Calculated properties

hexagonal ThPdAl in P-62m by DFT (LDA) -> formation energy -0.8 eV atom⁻¹